First-principles data

crystal, case, theory, result
the reactant complex of the gas-phase ligand exchange Hf(C2H5)F3 + Zn(C2H5)2 → Hf(C2H5)2F2 + Zn(C2H5)F, singlet, ωB97X-D3(BJ), Hf-F bond length (bond that breaks during the reaction) 1.93 Å; MBO of the Hf–F bond that breaks in the reaction 0.89; Zn-C bond length (bond that breaks during the reaction) 1.99 Å; MBO of the Zn–C bond that breaks in the reaction 0.85; r_Hf–C (bond formed during the reaction) 2.82 Å; Mayer bond index of the Hf-C bond that the reaction creates 0.14
gas-phase reaction between HfF4 and SiCl3 yielding HfF3 and SiCl3F by abstraction, -, ωB97X-D3(BJ), reacting Hf-F bond length in reactant 1 1.90 Å; MBO(Hf–F) for the reacting bond in the first reactant 0.98; Hf partial charge in the first reactant (Hirshfeld scheme) 1.07 e
reactant complex (RC) for the ligand-exchange reaction HfF4 + SiH(CH3)3 → HfHF3 + SiF(CH3)3 in the gas phase, spin singlet, ωB97X-D3(BJ), Hf-F bond length (bond that breaks during the reaction) 1.92 Å; MBO of the Hf–F bond that breaks in the reaction 0.92; Si-H bond length (bond that breaks during the reaction) 1.52 Å; MBO of the Si–H bond that breaks in the reaction 0.74; r_Hf–H (bond formed during the reaction) 2.20 Å; Mayer bond index of the Hf-H bond that the reaction creates 0.18